## trigonal W2MoNbSe8 (P3m1, no. 156), under 4 GPa pressure
r2SCAN+rVV10 results
N(E) within ~0.4 eV of E_F: 0.202 states/eV per atom

## Sr3NbRu2O9 (Cmmm), +1% biaxial strain in the (001) plane
DFT (PBE) results
N(E) within ~0.4 eV of E_F: 0.370 states/eV per atom
spin polarisation in the vicinity of the Fermi level: -33.28 %
highest spin magnetic moment among all atomic sites: 0.980 μB
E_strained − E_unstrained: 2.634 meV per atom
average in-plane stress (tensile positive): 3.395 GPa